DFT results

ScNi2Si2 [I4/mmm] by SCAN → E_form -0.83 eV/atom
NaSr2AsO [P4/mmm] by SevenNet-l3i5+D3(BJ) (machine-learned potential) → E_form -1.67 eV/atom
ScPt5Al2 [I4/mmm] by GGA-PBEsol → E_form -1.08 eV/atom
orthorhombic SnSi2Ge3 [Imm2, No. 44] by r²SCAN → E_form 0.04 eV/atom